B2CLu [Pbam, #55]; vdW-DF-C09; electronic DOS in a window of about ±0.4 eV centered on the Fermi energy: 0.186 states/eV per atom
HfNi2Si2 [I4/mmm], Ga substituting for Ni, 1 in 10; MACE-MPA-0 (machine-learned potential); substitutional energy: 1.67 eV